DFT results

formula; space group; system; functional; transition level ε(+/−) measured from the VBM [eV]; transition level ε(+/−) measured down from the CBM [eV]
monoclinic Ag2Al2Te3S; C2, monoclinic; substitutional fluorine on the tellurium site, Wyckoff position 2a (0, 0.7, 0); HSE06; 1.36; 0.79